First-principles data

According to optB88-vdW//rev-vdW-DF2, H2O* → OH* + H* on the Al-terminated Al3Ta(110) surface (remark: not checked against measurements) has a reaction energy for separately adsorbed reactants and products of -0.95 eV.
According to r²SCAN+rVV10//rev-vdW-DF2, the reaction SiH2Br* → SiHBr* + H* on Mo(321) (remark: not checked against measurements) has a reaction energy for separately adsorbed reactants and products of -0.89 eV.
At the r²SCAN+rVV10//rev-vdW-DF2 level, cyclo[C(C(C)(CH2))CH(O)CHC(C)CHCH](ads) → cyclo[C(C(C)(CH2))CH(O)CC(C)CHCH](ads) + H(ads) on Ru(0001) (remark: not checked against measurements) shows a reaction energy for separately adsorbed reactants and products of 0.88 eV.
At the HSE06-D3(BJ)//r²SCAN+rVV10 level, the reaction O-H* + Ru(tmm)(CO)3 → O-Ru(CO)3(tmm·H)* (Ru(tmm)(CO)3 = tricarbonyl(trimethylenemethane)ruthenium) at a full inhibitor layer of butyl(dimethylamino)dimethylsilane (bound by SiMe2(nBu)(NMe2) + H* → SiC6H15* + C2H7N; 0.7 per nm²) on SiOCH model surface of methylated a-SiO2 (2.8 Si-CH3/nm², 1.4 OH/nm²) (in-plane cell area 1.45 nm²) (remark: not checked against measurements; one patch of a glass that a learned potential made; the slab may have a lower form) shows a ΔEr for forming the adsorbed products from the non-interacting reactants of 0.12 eV.
According to r²SCAN+rVV10//rev-vdW-DF2, the AlH3Br* → AlH2Br* + H* step on the Al-terminated γ-TiAl(110) slab (remark: this method puts whole depositions too far uphill; a bond is so stretched that an adsorbate may be little more than its pieces; the slab's lower magnetic state isn't used) has a reaction energy for separately adsorbed reactants and products of -0.32 eV.
According to RPBE//r²SCAN+rVV10, the reaction SiHSiH3(g) + H* → SiH2(SiH3)* (insertion in a surface bond) at a surface Si atom at a step's edge on H-terminated Si(001)-(2×1) stepped surface whose SB step edges are not rebonded (in-plane supercell area 4.73 nm²) (remark: not checked against measurements; a structure isn't fully relaxed) has a reaction energy relative to the separated reactants of -1.80 eV.
At the r²SCAN+rVV10//rev-vdW-DF2 level, the reaction Ta((CH3)3CNH)(NH)* → Ta((CH3)3CNH2)N* on N-terminated ε-TaN(10-11) (remark: this method puts whole depositions too far uphill) shows a reaction energy for separately adsorbed reactants and products of 0.45 eV.
At the rev-vdW-DF2 level, CH3CH2CH3* → CH3CHCH3* + H* on C49 TiSi2(021) (Si-terminated, a < c < b setting) (remark: not checked against measurements) shows a reaction energy for separately adsorbed reactants and products of -0.37 eV.
At the RPBE//rev-vdW-DF2 level, the reaction SiH2CH2CHCH2* → SiHCH2CHCH2* + H* on Co/Si-terminated CoSi(100) (remark: not checked against measurements) shows a reaction energy for separately adsorbed reactants and products of 0.24 eV.
At the RPBE//rev-vdW-DF2 level, the reaction Ni(tmeda)Cl2* → NiCl2* + tmeda* on Ni-terminated δ-Ni2Si(100) (axes b < a < c) (tmeda: tetramethylethylenediamine) (remark: this method puts whole depositions too far uphill; may be bound too weakly, as this method favours another spin) shows a reaction energy for separately adsorbed reactants and products of -1.35 eV.
According to r²SCAN+rVV10//rev-vdW-DF2, the reaction cyclo[CCCHCHCH]* → CCHCHCHC* on Ru/Si-terminated CsCl-type RuSi(110) (remark: not checked against measurements) has a reaction energy for separately adsorbed reactants and products of -0.03 eV.
At the rev-vdW-DF2 level, the decomposition of surface-bound CF2C(O)CHC(CF)O to surface-bound CC(O)CHC(CF2)O and fluorine adatom on Cu(111) (remark: not checked against measurements) shows a reaction energy for separately adsorbed reactants and products of -0.28 eV.